Calculations on a Zn atom (neighbours O at 1.91, 1.93 and 2.09 Å; H at 1.72 Å; nearest metal In at 3.16 Å; 1.72 Å from the defect) at an O vacancy holding one H (charge +1; as H on metal; the missing O was bonded to 2 In and 1 Zn; nearest metals Zn at 1.9 Å, In at 2.1 Å, In at 2.3 Å, Ga at 3.2 Å and Ga at 3.3 Å) in amorphous InGaZnO4 generated with a cooling rate of 270 K/ps with HSE06 ΔSCF on r2SCAN geometries (remark: not checked against measurements; a learned potential made the glass; without the cell's charged background, about 0.2 eV higher per unit of positive charge) yield a zinc 2p core-level binding energy minus its mean value in the film without defects of -0.11 eV.